DFT results

r2SCAN+rVV10 run on C20H12CuN2O4 (C2/c) finished: electron effective mass along b = 49 mₑ
r²SCAN run on Ba2LaTaO6 (R-3) finished: electron mass m* in the basal (ab) plane = 0.95 mₑ, effective mass of electrons along the crystallographic c axis = 0.93 mₑ
r2SCAN+rVV10 run on LaAgTe2 (lanthanum silver telluride) (P2_1/c) finished: effective electron mass at 2° to the a direction = 0.78 mₑ, electron effective mass along b = 1.1 mₑ, electron effective mass at 2° from the normal to the ab plane = 2.5 mₑ
r²SCAN run on Li3HoBi2S6 (lithium holmium bismuth sulfide) (C2/m) finished: effective electron mass at 2° to the a direction = 0.34 mₑ, electron effective mass along b = 0.37 mₑ, electron effective mass at 2° from the normal to the ab plane = 4.5 mₑ